Calculated properties

Compound	Symmetry	Case	Theory	Remark	Result
amorphous SiO2 surface with OH at an areal density of 4.1 nm⁻²	-	C atom (in a molecule with no bond to the surface; bonded to 2 H and 2 C; 1.3 Å below the adsorbate-free surface's top heavy atom) of intact adsorbed BuSH, at a coverage of 0.69/nm²	r2SCAN on r2SCAN+rVV10 geometries	one small patch, and a learned potential made the glass; the surface is metastable, as it has a lower form	Bader effective charge of carbon in the ground state 0.04 e; Bader charge of C with the core hole (hole charge included) -1.07 e; number of electrons gained by the adsorbate on core-hole formation from Bader analysis, which overestimates the charge transfer 0.07
bare Ru(0001) surface	-	C atom (in CH3; bonded to 3 H, and to 3 Ru of the surface) of reacted SiMe3(NHSiMe3) (split into C5H16NSi2 (on Ru) and CH3 (on Ru)), at a coverage of 0.99/nm²	r2SCAN on r2SCAN+rVV10 geometries	other products may be lower	Bader effective charge of carbon in the ground state -0.38 e; Bader charge of C with the core hole (hole charge included) -1.10 e; number of electrons gained by the adsorbate on core-hole formation from Bader analysis, which overestimates the charge transfer 0.78
bare Ir(111) surface	-	C atom (in C9H15Pt; bonded to 3 H and Pt; C-Pt 2.04 Å; one of 2 alike) of the adsorbed product of the step Pt(MeCp)Me3 → C9H15Pt* + H* (Pt(MeCp)Me3 dissociates at a C-H bond of the ring's methyl), at a coverage of 0.98/nm²	r2SCAN on r2SCAN+rVV10 geometries	the product may have lower forms; a charge-transfer final state, so the main line may lie higher	Bader charge of C with the core hole (hole charge included) -1.05 e; number of electrons gained by the adsorbate on core-hole formation from Bader analysis, which overestimates the charge transfer 0.86
bare Mo(110)	-	C atom (bonded to 3 H and C) of intact adsorbed BuNH2, coverage 0.89 per nm²	r2SCAN on r2SCAN+rVV10 geometries	the hole is probably overscreened in this small cell	Bader charge of C with the core hole (hole charge included) -1.11 e; number of electrons gained by the adsorbate on core-hole formation from Bader analysis, which overestimates the charge transfer 0.33
4H-SiC	P63mc	interstitial Ta, 4H polytype, charge +3	r2SCAN	-	Bader partial charge q on one carbon atom lying 1.9 Å from the defect center -2.19 e; avg. Bader charge (2 C sites, 2.2 Å from defect center) -2.56 e; Bader partial charge q on one silicon atom lying 2.3 Å from the defect center 2.34 e; avg. Bader charge (2 C sites, 2.3 Å from defect center) -2.62 e; avg. Bader charge (2 Si sites, 2.4 Å from defect center) 2.62 e; avg. Bader charge (2 Si sites, 2.5 Å from defect center) 2.66 e
amorphous Al2O3 with a surface fluorine density of 7.2 nm⁻²	-	C atom (in C2H6In; bonded to 3 H and In; one of 2 alike) of reacted InMe3 (split into C2H6In (on F) and CH3 (on Al)), at a coverage of 0.90/nm²	r2SCAN on r2SCAN+rVV10 geometries	one small patch, and a learned potential made the glass; the surface is metastable, as it has a lower form; other products may be lower	Bader effective charge of carbon in the ground state -0.42 e; Bader charge of C with the core hole (hole charge included) -1.21 e; number of electrons gained by the adsorbate on core-hole formation from Bader analysis, which overestimates the charge transfer 0.08
clean (110) surface of RuAl	-	C atom (in C4H10AlO; bonded to H, O and 2 C) of reacted AlMe2(OiPr) (split into C4H10AlO (on Al and Ru) and CH3 (on Ru)), at a coverage of 1.00/nm²	r2SCAN on r2SCAN+rVV10 geometries	other products may be lower	Bader effective charge of carbon in the ground state 0.55 e; Bader charge of C with the core hole (hole charge included) -0.57 e; number of electrons gained by the adsorbate on core-hole formation from Bader analysis, which overestimates the charge transfer 0.51
bare monoclinic HfO2(001)	-	C atom (in C2H6Al; bonded to 3 H and Al, and to Hf of the surface) of reacted AlMe3 (split into C2H6Al (on Hf and O) and CH3 (on Hf)), coverage 0.95 per nm²	r2SCAN on r2SCAN+rVV10 geometries	the surface is metastable, as it has a lower form; other products may be lower	Bader effective charge of carbon in the ground state -0.70 e; Bader charge of C with the core hole (hole charge included) -1.39 e; number of electrons gained by the adsorbate on core-hole formation from Bader analysis, which overestimates the charge transfer 0.21
amorphous InGaZnO4 surface with OH at an areal density of 6.9 nm⁻²	-	C atom (in C11H24N3Zr; bonded to 3 H and N; one of 6 alike) of reacted ZrCp(NMe2)3 (turned into C11H24N3Zr (with H from the slab, on Ga and O)), at a coverage of 0.86/nm²	r2SCAN on r2SCAN+rVV10 geometries	one small patch, and a learned potential made the glass; the surface is metastable, as it has a lower form; other products may be lower	Bader effective charge of carbon in the ground state 0.37 e; Bader charge of C with the core hole (hole charge included) -0.79 e; number of electrons gained by the adsorbate on core-hole formation from Bader analysis, which overestimates the charge transfer 0.10; range of initial-state C 1s core-level shifts among like atoms (max − min) 0.34 eV
bare Ta(110) surface	-	C atom (in C2H5O; bonded to 3 H and C) of reacted EtOH (split into C2H5O (on Ta) and H (on Ta)), at a coverage of 0.81/nm²	r2SCAN on r2SCAN+rVV10 geometries	other products may be lower	Bader effective charge of carbon in the ground state -0.04 e; Bader charge of C with the core hole (hole charge included) -1.16 e; number of electrons gained by the adsorbate on core-hole formation from Bader analysis, which overestimates the charge transfer 0.32
clean (100) surface of TiN	-	C atom (bonded to 3 H and C; one of 4 alike) of intact adsorbed SiH3(NiPr2), at a coverage of 0.86/nm²	r2SCAN on r2SCAN+rVV10 geometries	-	Bader effective charge of carbon in the ground state 0.00 e; range of initial-state C 1s core-level shifts among like atoms (max − min) 0.12 eV
gaseous (ethyldimethylamine)trihydridoaluminium (AlH3(NEtMe2))	-	C atom (bonded to 2 H, N and C), molecule in vacuo	r2SCAN on r2SCAN+rVV10 geometries	-	Bader effective charge of carbon in the ground state 0.33 e; Bader charge of C with the core hole (hole charge included) -0.79 e
bare Si(100) p(2×2) surface with tilted dimers	-	C atom (bonded to 3 H and C; one of 2 alike) of intact adsorbed SiH3(NEt2), at a coverage of 0.85/nm²	r2SCAN on r2SCAN+rVV10 geometries	at best metastable, as a reacted form is lower	Bader effective charge of carbon in the ground state 0.09 e; Bader charge of C with the core hole (hole charge included) -1.10 e; number of electrons gained by the adsorbate on core-hole formation from Bader analysis, which overestimates the charge transfer 0.17; range of initial-state C 1s core-level shifts among like atoms (max − min) 0.25 eV